Calculated properties

According to DFT (PBEsol), lanthanum ferrite (space group Pm3̄m, no. 221) (6 GPa) has an a-axis lattice constant of 3.770 angstrom, a volumetric mass density of 7.521 g/cm^3, an avg. NN distance r_NN of 2.041 angstrom, a shortest Fe–X distance (X in the first shell) of 1.885 angstrom, a maximum first-shell bond length around iron of 1.885 angstrom and a dilatation ΔV/V of -2.906 %. As measured, LaFeO3 (perovskite, Pnma) at ambient pressure has a density of 6.631 g/cm³ (from unit-cell volume).
According to MACE-MPA-0 (machine-learned potential), Ge₃N₈Si₃ (space group C2, no. 5) has a bulk modulus of 210 GPa.
At the DFT (PBEsol) level, Fe₂Hf (space group Fd3̄m, no. 227) shows a formation energy of -0.37 eV per atom.
At the DFT-LDA level, Ge₂Te₅Y₂ (space group P3̄m1, no. 164) shows a m_e* of 0.17 m_e.
According to DFT (PBEsol), TaNbN2 (space group Pmm2) has a relative energy taking the P6̄m2 atomic ordering with 25% unlike-species pairs as zero of -0.607 meV atom⁻¹.
According to DFT-LDA, Fe2CoNi (space group P4/mmm) has a net spin moment of 1.94 μB per atom.
According to DFT (PBE), InAlP2 (space group P-4m2) (-3% uniaxial strain along [001], other dimensions held) has a harmonic mean of the directional hole effective masses of 0.258 m_e, a strain energy of 7.033 meV atom⁻¹ and a longitudinal stress in uniaxial tension (+) or compression (−) of -3.173 GPa.
At the WC level, Co₂PbV (space group Fm3̄m, no. 225) shows a density of electronic states g(E) within roughly 0.2 eV on either side of the Fermi level of 1.048 states/eV per atom, an average v_F of 1.449 10⁵ m/s, a spin polarization ratio near the Fermi energy of 79.09 % and a largest on-site spin moment of 0.973 Bohr magnetons.
According to DFT (PBE), CoFe2 (space group Fmmm) has a volume of 11.5 Å3/atom.
According to DFT (PBE), AlIn₂N₃ (space group Imm2, no. 44) has a frequency of the lowest Γ-point optical mode (negative values denote imaginary frequencies) of 104.0 cm⁻¹.
According to DFT-LDA, Si₈TaW₃ (space group P2/m, no. 10) (remark: doubtful: it includes the strain energy of another functional's geometry) has a formation energy of -0.47 eV per atom.
At the DFT (PBE) level, CsLaS2 (space group R-3m) (+3% biaxial strain in the (0001) plane, other dimensions held) shows a strain energy of 14.79 meV atom⁻¹ and a ⟨σ_∥⟩ (tension positive) of 2.461 GPa.
At the DFT (PBEsol) level, NiPdSi₂ (space group Pmc2₁, no. 26) (biaxially strained by +3% in the (100) plane) shows a volume of 13.3 Å3/atom.
At the RPBE level, N₂OTi₂ (space group Cmc2₁, no. 36) shows a volume of 17.1 Å3/atom.
According to MACE-MPA-0+D3(BJ) (machine-learned potential), Y2Sc3N5 (space group C2/m) (+1.5% biaxial strain in the (001) plane, other dimensions held) has a strain energy of 8.333 meV atom⁻¹ and a ⟨σ_∥⟩ (tension positive) of 6.850 GPa.
At the HSE06@PBE level, alpha-NaS (space group P-62m) (-3% uniaxial strain along [1-100], other dimensions held) shows a calculated direct gap E_g,dir of 2.672 eV.
According to DFT (PBE), hafnium silicon telluride (space group P4/nmm, no. 129) has a calculated band gap of 0.00 eV.
According to DFT (PBE), CdMnO₃ (space group I4/mcm, no. 140) has a volumetric mass density of 6.761 g/cm^3, an avg. NN distance r_NN of 1.993 angstrom, an a-axis lattice constant of 5.310 angstrom, a lattice constant c of 7.503 angstrom and an average of the 8 shortest interatomic distances from the Cd site of 2.491 angstrom.
At the DFT (PBE) level, FeLa₂O₆Sc (space group P4/mmm, no. 123) (remark: doubtful: the cells may be in different spin or electronic states, so their differences needn't come from the stated change) shows a volumetric mass density of 6.402 g/cm^3, an avg. NN distance r_NN of 2.098 angstrom, an a-axis lattice constant of 5.545 angstrom and a lattice constant c of 4.003 angstrom.
According to MACE-MPA-0 (machine-learned potential), C₂Ge₃Si₄Sn (space group Cm, no. 8) (biaxially strained by +2% in the (001) plane) has a strain energy of 5.239 meV atom⁻¹ and a ⟨σ_∥⟩ (tension positive) of 2.305 GPa.
According to DFT (PBEsol), rock-salt SnP (space group Fm-3m) has a calculated band gap of 0.00 eV.
At the DFT (r2SCAN) level, CuSe₂Zn (space group R3m, no. 160) shows a density of electronic states g(E) within roughly 0.2 eV on either side of the Fermi level of 0.482 states/eV per atom and an average v_F of 4.490 10⁵ m/s.
According to CHGNet 0.3.0 (machine-learned potential), Ba₂FN (space group P3̄m1, no. 164) (+4.5% biaxial (0001) strain at constant perpendicular cell length) has a strain energy of 20.48 meV atom⁻¹ and a ⟨σ_∥⟩ (tension positive) of 2.968 GPa.
At the DFT (PBE) level, Ni₆Pd (space group R3̄, no. 148) shows a net spin moment of 0.61 μB per atom.
According to PW91, Cu₂HfSb₄Sr (space group P4mm, no. 99) (6 GPa) has a density of electronic states g(E) within roughly 0.2 eV on either side of the Fermi level of 0.353 states/eV per atom.
According to DFT (PBEsol), GaN₄Sc₂Y (space group Cm, no. 8) (remark: doubtful) has a m_e* of 0.32 m_e.
At the DFT (PBEsol) level, O₄SiSn (space group Cmmm, no. 65) shows a static dielectric constant ε_0 of 12.9.
At the rev-vdW-DF2 level, bismuth manganite (space group P4mm, no. 99) shows a volumetric mass density of 8.170 g/cm^3, an avg. NN distance r_NN of 2.016 angstrom, an a-axis lattice constant of 3.689 angstrom, a lattice constant c of 4.659 angstrom and an average of the 5 shortest interatomic distances from the Mn site of 1.922 angstrom. In experiments on BiMnO3 (perovskite), the density is 8.43 g/cm³ (from unit-cell volume).
At the PBE0 level, MnO₆PbSr₂ (space group P3̄m1, no. 164) (remark: not the ground state) shows a net spin moment of 0.30 μB per atom.
At the DFT (PBE) level, MoNb₂W (space group Pmm2, no. 25) (+2% biaxial (001) strain at constant perpendicular cell length) shows an avg. NN distance r_NN of 2.794 angstrom, a shortest Nb–X distance (X in the first shell) of 2.804 angstrom and a maximum first-shell bond length around niobium of 3.319 angstrom.
At the DFT (PBEsol) level, AlCo₂Mn (space group I4/mmm, no. 139) (remark: doubtful) shows a net spin moment of 0.00 μB per atom. In the lab, AlCo2Mn (phase not stated) shows a saturation moment per atom of 0.99 μB (5 K, SQUID magnetometry).
At the AM05 level, Si2TeS3 (space group C2) shows a formation energy of -0.46 eV per atom.